DFT results

r²SCAN gives an O atom (bonded to 1 In, 2 Ga and 1 Zn at 1.90 to 2.17 Å) (the higher in coupling of 2 such) in reduced-density amorphous InGaZnO4 (ρ = 5.53 g cm⁻³) (defect-free, melt-quenched sample 5) (remark: such values missed their lab check; a learned potential made the glass) a ¹⁷O quadrupolar coupling constant C_Q of 2.40 MHz and a quadrupolar asymmetry parameter η_Q of 0.34.